Within DFT (r2SCAN), the Va_{V}⁰ defect (site 3 of 4) in ZrTa₃V₈ (space group P3m1, trigonal) (36 atoms per supercell, pure elements as reference) is found to have an E_form of 2.53 eV. Within DFT-PBEsol, AlB2-type GdB₂ is found to have a calculated energy gap of 0.00 eV. The La_{Sr} defect (site 1 of 2) in Sr₂IrZn (space group R3m, rhombohedral) (1 out of 14) was studied in r²SCAN+SOC (remark: doubtful: it includes the strain energy of another functional's geometry), where its substitution energy equals -0.49 eV. Pt4Cu5Al (space group P-1) was studied in DFT-PBEsol, where its calculated energy gap equals 0.00 eV. Within DFT (r2SCAN), the (112̄0) surface of Ga₃Al₂P₂Sb₃ (space group R3m, rhombohedral) (6.2 Å thick) is found to have a surface energy σ of 0.64 J/m2. The Al_{Ge} defect (site 2 of 3) in Y₂AgNi₃Ge₄ (space group C222, orthorhombic) (1 out of 12) was studied in hybrid DFT (HSE06), where its electronic DOS in a window of about ±0.4 eV centered on the Fermi energy equals 0.341 states/eV per atom. Within MACE-MPA-0 (machine-learned potential), Zn₃CdSSe₂Te (space group Ima2, orthorhombic) is found to have a ΔE_f of -0.62 eV per atom. Within SevenNet-l3i5 (machine-learned potential), a neutral Bi vacancy in LiBaBi (space group P4/nmm) (24-atom cell, from the pure elements) is found to have an E_form of 2.21 eV.